Computed values

With PBEsol ΔSCF on r2SCAN+rVV10 geometries, we obtain for a C atom (in CO; bonded to O, and to Ni of the surface) of reacted Mo(CO)6 (split into C5MoO5 (on Al and Ni) and CO (on Ni)) on clean (110) surface of NiAl (coverage 1.08 per nm²) (remark: its lab check passed, but had no case like this; other products may be lower) a core-level C 1s binding energy (from the Fermi level, calibrated to one measured line) of 286.19 eV.
With scalar-relativistic r2SCAN, we obtain for a two-atom system of uncharged V and Pb in free space (lowest electronic state found) an energy of the next electron configuration found above the lowest (0.3 Å apart) of 0.17 eV, an energy of the next electron configuration found above the lowest (0.6 Å apart) of 0.56 eV, an energy of the next electron configuration found above the lowest (0.7 Å apart) of 0.71 eV, an energy of the next electron configuration found above the lowest (0.8 Å apart) of 0.99 eV, an energy of the next electron configuration found above the lowest (0.9 Å apart) of 0.81 eV and an energy of the next electron configuration found above the lowest (1 Å apart) of 0.46 eV.
Calculations on CH2C(C)CH2(ads) → CH2CC(ads) + CH2(ads) on RuAl(100) with Al termination with rev-vdW-DF2 (remark: not checked against measurements) yield a reaction energy (each species adsorbed separately) of 1.13 eV.
Calculations on Cd on the Ga site next to the H interstitial in wurtzite GaN (charge 0, Cs symmetry, local vibrational mode: the 3rd highest of 4, a bend or wag of H across its bond to N) with r2SCAN meta-GGA yield a harmonic wavenumber of 982 cm-1.
With ωB97X-D3(BJ), we obtain for the transition state of the gas-phase silylation Al(CH3CH(CH3)O)(CH3)2 + Si2H6 → Al(CH3CH(CH3)O)(SiH3)(CH3) + SiH3CH3 (singlet path) a Al-C distance (breaking bond) of 2.09 Å, a Al-C Mayer bond order (breaking bond) of 0.58, a Si-Si distance (breaking bond) of 2.61 Å, a Si-Si Mayer bond order (breaking bond) of 0.58, a Al-Si distance (forming bond) of 2.51 Å and a Al-Si Mayer bond order (forming bond) of 0.45.
Calculations on dissociative electron ionisation of isolated TiH3(SH) to TiH2(SH)⁺ + H + 2e⁻ (cation rearranged) with r2SCAN-D4//ωB97X-D3(BJ) (remark: not checked against measurements) yield a thermochemical threshold energy at 0 K of 9.64 eV.
With HISS, we obtain for a silicon dangling bond (three oxygen neighbors) with added hydrogen near the interface between SiO2 and the polar faces of 4H-SiC (4.6 Å into the amorphous SiO2 from interface 1, the Si face, (0001), of 4H-SiC against SiO2) (remark: one site in one model; a lower structure may be missing; the same calculation in HSE06 missed its lab check) a passivation reaction energy (negative if exothermic) exchanging atoms with H2 molecules (Fermi level at mid-gap of 4H-SiC) of -1.48 eV.
Calculations on the (211) surface of NbC (Fm-3m) (15.6 Å slab, relaxed in the 1×1 cell, a cut that shares one atomic plane's atoms between the two sides, with C outermost on one side and Nb on the other, on the side cut with Nb outermost, for the C atom 1.59 Å below the outermost atom) with r2SCAN meta-GGA (remark: may depend on the slab's thickness; r2SCAN probably overstates the clean faces' magnetism) yield an outward displacement from the bulk site of 0.04 Å, a lateral displacement from the bulk site of 0.04 Å, a Bader charge of -1.87 e and a shortest C-Nb distance of 2.109 Å.
Calculations on a free-standing (111) slab of polar orthorhombic (Pca21) ZrO2 with 5 cation layers (polar axis c, with 1 NH3 taken up on each face per 46 Å² cell) with r2SCAN+rVV10 (remark: not checked against measurements) yield a mean bond length of NH3 bound to 1 cation (at the polarization's negative face) of 2.33 Å, a mean Bader charge of NH3 bound to 1 cation (at the polarization's negative face) of 0.08 e, a mean bond length of O bound to 2 cations (at the polarization's negative face) of 2.02 Å, a mean Bader charge of O bound to 2 cations (at the polarization's negative face) of -1.28 e, a mean bond length of O bound to 3 cations (at the polarization's negative face) of 2.15 Å and a mean Bader charge of O bound to 3 cations (at the polarization's negative face) of -1.34 e.
With HSE06 hybrid DFT, we obtain for an interstitial O2 molecule in a-InZnO with In:Zn = 5:1 (at a site beside a void where it rests at charge 0 as a triplet O2 molecule, with O bonded to no metal, and O bonded to In at 2.46 Å) (remark: a learned potential made the glass; not checked against measurements, and a related check on crystals missed; one site in one model) an effective correlation energy U of 0.58 eV.
With r2SCAN+rVV10//rev-vdW-DF2, we obtain for SiI2OC(CH3)(CHC(CH3)(O))* on Si-terminated CoSi2(111) (remark: the same calculation in rev-vdW-DF2 missed its lab check) a formation energy (against CH4(g), H2O(g), SiH4(g), HI(g) and H2(g)) of 1.44 eV.
Calculations on an N dangling bond (backed by three Ga) with O in place of the N near the interface of Al2SiO5 on GaN(0001) (1.2 Å into the GaN from interface 2, the N face, (000-1), of GaN against Al2SiO5) with HSE06 hybrid DFT (remark: one site in one model; shallow levels aren't counted) yield a stable charge across the gap of GaN of 0.00 e.
Calculations on copper atoms randomly occupying aluminum lattice sites in cubic IrAl (Pm-3m) (11.8 per 100 lattice sites, or 24% of the Al sites) with LDA on PBEsol geometries yield a density of states at the Fermi level of 0.31 states/(eV atom).
With r2SCAN meta-GGA, we obtain for the Co interstitial in cubic WN (Pm-3m) (remark: not checked against measurements) a solution energy (against bulk Co) of 0.78 eV.
Calculations on the gas-phase dissociation HfEtCl → HfEt + Cl with B2GP-PLYP-D3(BJ)//ωB97X-D3(BJ) (remark: not checked against measurements; the spin-orbit correction may lower a closed shell slightly too much) yield a bond dissociation energy at 0 K of 5.30 eV.
Calculations on an In atom (neighbours O at 2.07, 2.07, 2.09 and 2.17 Å; nearest metal Zn at 3.00 Å; 1.93 Å from the defect) at an O vacancy (charge +1; the missing O was bonded to 4 In; nearest metals In at 1.9 Å, In at 2.1 Å, In at 2.1 Å, In at 2.5 Å and Zn at 3.2 Å) in amorphous In-Ga-Zn oxide (In:Ga:Zn = 5:1:3) with HSE06 on r2SCAN geometries (remark: a learned potential made the glass; the structure isn't a minimum in HSE06; it may ionize in a larger cell; this form is never the stable one in HSE06) yield a net s spin on the atom (in its PAW sphere) of 0.031 electrons, a net p spin on the atom (in its PAW sphere) of 0.025 electrons and a net d spin on the atom (in its PAW sphere) of 0.008 electrons.
Calculations on the recoil ejection of Cl from the surface of initially adsorbate-free Mo(110) slab with Cl added at an areal density of 3.6 nm⁻² (kick along the outward normal to the Cl atom, which has 3 Cl-Mo bonds to the surface and is outermost, 0.84 nm² cell at 0 K) with r2SCAN meta-GGA (remark: this method missed its lab check on differences between elements' cohesive energies) yield a frozen-atom removal energy (to take neutral Cl far away with every atom frozen) of 4.47 eV.
With r2SCAN+rVV10, we obtain for GaN (wurtzite), Lu content 16.7% of cation sites ((0001) film at +1% biaxial strain, one quasi-random Ga40Lu8N48 cell) (remark: not checked against measurements) a lattice constant a of 3.298 Å and a lattice constant c of 5.188 Å.
With r2SCAN meta-GGA, we obtain for C on the Si site next to C on the Si site in α-quartz SiO2 (P3221) (charge +1, C1 symmetry, local vibrational mode: the 3rd highest of 5) (remark: its lab check passed, but had no case like this) a harmonic wavenumber of 1498 cm-1 and a harmonic wavenumber (¹³C in place of ¹²C at both of the defect's C) of 1460 cm-1.
With HISS, we obtain for a Si dangling bond (backed by three Si, a model of the Pb1 centre) near the interface of SiO2 on Si(001) under 1.5% biaxial tension (1.1 Å into the Si from interface 1) (remark: one site in one model; the same calculation in HSE06 failed its lab check) an effective correlation energy U (charge 0) of 1.23 eV.
With LAK on r2SCAN geometries, we obtain for an O atom (neighbours Ga at 1.86 Å (which has 5 O), Ga at 1.90 Å (4 O), Ga at 1.95 Å (4 O); 2.54 Å from the defect) at interstitial H (charge 0; as H on metal; nearest metals Ga at 1.8 Å, Ga at 2.3 Å, Ga at 2.7 Å, Ga at 3.0 Å and Ga at 3.0 Å) in am-Ga2O3 (remark: a learned potential made the glass; this form is never the stable one in HSE06) a net s spin on the atom (in its PAW sphere) of 0.005 electrons and a net p spin on the atom (in its PAW sphere) of 0.042 electrons.
Calculations on the O vacancy in orthorhombic HfO2 (Pca21) (on the O site with 4 Hf neighbours at a mean 2.18 Å, net spin 1 μB at charge -1 and 0 μB at charge -2) with DD-r2SCAN (remark: such barriers missed their lab check, and real ones can be far lower) yield a classical capture barrier from the configuration-coordinate curves (electron capture at charge -1) of 0.01 eV and a Marcus capture barrier (electron capture at charge -1) of 0.00 eV.
With HSE06 hybrid DFT, we obtain for Hf on the Ge site in α-quartz GeO2 (in its lowest form at each charge) (remark: not checked against measurements) a lowest principal value of the elastic dipole (positive if it expands the crystal) (charge 0) of 2.0 eV, a middle principal value of the elastic dipole (positive if it expands the crystal) (charge 0) of 4.6 eV and a highest principal value of the elastic dipole (positive if it expands the crystal) (charge 0) of 7.5 eV.
With optB88-vdW//rev-vdW-DF2, we obtain for H2_ad → 2 H_ad on Ir(111) with a preadsorbed F layer of 7.8 atoms nm⁻² (1.03 nm² cell) (remark: not checked against measurements; an adsorbed state may be short-lived) a reaction energy (each species adsorbed separately) of -0.21 eV.
With HSE06 on r2SCAN+rVV10 geometries, we obtain for planar-constrained hexagonal h-AlN with 8.33% of the cations replaced by La (stress-free, one quasi-random Al44La4N48 cell) (remark: not checked against measurements) an energy relative to the wurtzite phase of 268.6 meV per formula unit.
With transition-state theory on r2SCAN-D4//PBE0-D3(BJ), we obtain for the gas-phase reaction Ta(NEtMe)5 → TaH(NEtMe)4 + MeN=CHMe (remark: not checked against measurements) a log10 of the high-pressure rate constant in s⁻¹ (200 °C) of -4.4, a log10 of the high-pressure rate constant in s⁻¹ (300 °C) of -1.3 and a log10 of the high-pressure rate constant in s⁻¹ (400 °C) of 0.9.
Calculations on Hf-O bond scission by aqueous OH⁻ in HfF3-OSi(OH)3 (a model cluster for Hf silicate) (3 further explicit waters, etchant at 1 mol/L, hydrolysis) with r2SCAN-D4/SMD//B3LYP-D4 (remark: this method missed its lab check; the change with temperature is unreliable; rough, as its top isn't a saddle; the metal has fewer neighbors than in many solids, so may react far more easily than its film; the metal may hold too few waters; ωB97M-V's barriers on metals are below measured ones; forms with a further bridge, which can be much lower, were left out) yield a log10 of the Eyring rate per bond in s⁻¹ (80 °C, 1 mol/L of etchant) of 5.4.
With ωB97M-V//ωB97X-D3(BJ), we obtain for the gas-phase dissociative electron attachment e⁻ + SiMeI2 → SiI2 + CH3⁻ (remark: not checked against measurements) a thermochemical threshold energy at 0 K of 1.99 eV.
Calculations on W-vacancy-assisted migration of W-site Al in body-centered cubic W (path: the lowest for long-range travel) with r2SCAN meta-GGA (remark: the same calculation in PBEsol missed its lab check) yield a migration volume (positive if pressure raises the barrier) of 1.0 Å³, a slope of the migration barrier with tensile biaxial strain in the (110) plane (minimum over orientations) of -83 meV/%, a slope of the migration barrier with tensile biaxial strain in the (110) plane (maximum over orientations) of 45 meV/%, a slope of the migration barrier with tensile strain under uniaxial stress along [100] (minimum over orientations) of -13 meV/% and a slope of the migration barrier with tensile strain under uniaxial stress along [100] (maximum over orientations) of -3 meV/%.
Calculations on Al on the In site in cubic InAs (F-43m) (neutral) with r2SCAN + T-matrix and Boltzmann transport (remark: this method missed its lab check; the host's gap nearly or wholly closes in this functional) yield a threshold defect concentration (lowering the lattice thermal conductivity at 300 K by 10%) of 2.9e+19 cm⁻³ and a threshold defect concentration (lowering the lattice thermal conductivity at 300 K by 50%) of 4.4e+20 cm⁻³.
Calculations on gaseous TaCl4(NHtBu) (name: (tert-butylamido)tetrachlorotantalum) with binary-encounter-Bethe (BEB) theory on Hartree-Fock orbitals with an ωB97M-V threshold (remark: not checked against measurements; Hartree-Fock's electronic state may differ from DFT's) yield a total electron-impact ionization cross section at 70 eV of 27.5 Å², a total electron-impact ionization cross section at 100 eV of 26.8 Å², a total electron-impact ionization cross section at 200 eV of 21.3 Å², a total electron-impact ionization cross section at 500 eV of 12.4 Å² and a total electron-impact ionization cross section at 1000 eV of 7.52 Å².
Calculations on hcp-Ru STGB (11-22)[1-100] with Cl solute (one solute atom per 0.95 nm²) with r2SCAN meta-GGA (remark: this method missed its lab check) yield a segregation energy from a substitutional site in bulk Ru (negative if bound) (most stable site) of -0.90 eV.